- Ag2Cu4Al (R3m), (11-20) face, 5.5 Å thick film: optB88-vdW calculated band gap 0.00 eV
- Ru2B3 (P63/mmc), Fe-on-Ru substitution, 1/16 substitution: PET-OMat-S (machine-learned potential) substitution energy 0.44 eV
- Mg6RhPt (C2/m): PBEsol density of states within about 0.4 eV of the Fermi level 0.351 states/eV per atom
- Sr2Bi3 (Pnna), (0 0 1) face, 6.6 Å thick film: PET-MAD-S 1.6 (machine-learned potential) surface energy 0.69 J/m2
- Hf4FeGa (P4/mcc), Al-on-Ga substitution, 1/4 substitution: r²SCAN+rVV10 density of states within about 0.4 eV of the Fermi level 0.956 states/eV per atom
- Ca2C2At (C2/c): r2SCAN density of states within about 0.2 eV of the Fermi level 0.497 states/eV per atom
- RuPt (R-3m), neutral Ru-site vacancy, Pt-rich limit, 32-atom supercell: r2SCAN formation energy 1.29 eV
- Au2AgInSb (P3m1), (11-20) face, 8.6 Å thick film: PBEsol (remark: doubtful) work function 4.49 eV
- BeS (P-3m1): rev-vdW-DF2 hole mass (harmonic mean over directions) 0.792 m_e, shear modulus (Hill average) 23.60 GPa, Young's modulus (Hill average) 59.79 GPa, elastic constant C11 164.6 GPa, elastic constant C12 46.81 GPa, elastic constant C13 6.61 GPa
- SrGaSi (P-6m2), Ni-on-Ga substitution, 1/8 substitution: r2SCAN lattice constant a 4.170 Å, lattice constant c 4.729 Å, mean distance from the doped site to its 3 nearest neighbours 2.254 Å, change in volume per atom -0.516 %
- B1 YN, C-on-N substitution, 1/16 substitution: r2SCAN lattice constant a 4.908 Å, mean distance from the doped site to its 6 nearest neighbours 2.479 Å, change in volume per atom 0.742 %
- TaMoSe4 (Pm): r²SCAN+D3(BJ) mean spacing of the layers 6.369 Å
- ZnTa2O6 (Imm2), (1 0 0) face, 11.3 Å thick film: HISS ionization potential 8.51 eV
- Sc3ZrO6 (P21/m): HSE06 volume 11.0 Å³/atom
- Nb3AsTe3 (P63/m), Ge-on-As substitution, 1/6 substitution: optB88-vdW density of states within about 0.4 eV of the Fermi level 0.449 states/eV per atom
- ScPt7 (Fm-3m), neutral Sc vacancy, 32-atom cell: PBEsol density of states within about 0.4 eV of the Fermi level 1.000 states/eV per atom